Calculated properties

amorphous-phase ZrO2, reaction Zr-O + H2 → Zr-H + H-O of one molecule with one Zr-O bond, reactant complex, one representative bond of original length 2.13 Å between the attacked Zr (bound to 6 O) and the leaving O (bound to 3 Zr, at 110° and 143° to the bond) by r2SCAN+rVV10 (remark: a learned potential made the glass; other bonds change too) -> q_Bader(attacked Zr) 2.64 e, Bader effective charge of the departing O atom -1.30 e, Bader charge of the molecule's attacking hydrogen 0.00 e, partial charge (Bader) on the transferred H -0.01 e